DFT results

Task: estimate the r²SCAN result for a defect pair of substitutional Sn on the In site and a P-on-In antisite defect in ZB InP (charge state +1) (remark: such values missed their lab check, which had only other elements; one k-point can split like atoms by about 0.3 eV).
Answer: P 2p XPS binding energy shift from the pristine host (initial-state approximation, one atom 1.8 Å away from the defect center) 0.04 eV, P 2p XPS binding energy shift from the pristine host (initial-state approximation, one atom 2.2 Å away from the defect center) 1.72 eV, initial-state P 2p core-level binding-energy shift relative to the perfect crystal, averaged over 2 atoms 2.5 Å from the defect center 0.82 eV, P 2p XPS binding energy shift from the pristine host (initial-state approximation, one atom 3.3 Å away from the defect center) 0.78 eV, initial-state In 3d core-level binding-energy shift relative to the perfect crystal, averaged over 2 atoms 3.5 Å from the defect center 0.50 eV and In 3d XPS binding energy shift from the pristine host (initial-state approximation, one atom 3.9 Å away from the defect center) 0.08 eV